Task: estimate the HSE06 result for a Ga vacancy near the Al₂O₃/In₀.₅Ga₀.₅As(001) (As-terminated) interface (depth 8.3 Å into In₀.₅Ga₀.₅As from interface 1 (top As-terminated In₀.₅Ga₀.₅As(001)/Al₂O₃ interface), bonded to 4 As) (remark: one site in one model; one charge is only metastable; the defect moves or rebonds away from this site; not converged with the cell's size; this method missed its lab check).
Answer: defect transition level (+1/0) above EV of In₀.₅Ga₀.₅As 0.88 eV, trap level (+1/0) below EC of In₀.₅Ga₀.₅As -0.36 eV, ε(+1/0) − E_VBM, a-Al₂O₃ 4.94 eV, EC − Et (+1/0, a-Al₂O₃) 0.50 eV, defect transition level (+1/-3) above EV of In₀.₅Ga₀.₅As 0.57 eV and trap level (+1/-3) below EC of In₀.₅Ga₀.₅As -0.05 eV

Task: estimate the TASK result for an interfacial As-vacancy–F complex in the coherently strained In₀.₅Ga₀.₅As/InP(001) heterostructure (at a depth of 0.8 Å in the In₀.₅Ga₀.₅As from interface 1) (remark: one site in one model; a metastable level in HSE06; the same calculation in HSE06 missed its lab check).
Answer: defect transition level (+2/+1) above EV of In₀.₅Ga₀.₅As 0.49 eV